Crystal  Space group  Theory  Result
Ta4Ru2NiAl9  P4mm  optB86b-vdW  density of electronic states g(E) within roughly 0.4 eV on either side of the Fermi level 0.680 states/eV per atom
CaAg2  P6/mmm  r2SCAN meta-GGA  C13 30.00 GPa; C33 44.54 GPa; C44 18.44 GPa; isotropic Poisson ratio (VRH) 0.340; longitudinal wave speed cL in a polycrystal 3.425 km s⁻¹; transverse wave speed cT in a polycrystalline solid 1.687 km s⁻¹
Ni6AlTe2  I4mm  PET-OMat-S (machine-learned potential)  compression modulus 116 GPa
MgPb3S2Se2  R-3m  HSE06 hybrid DFT  electron band mass 0.26 mₑ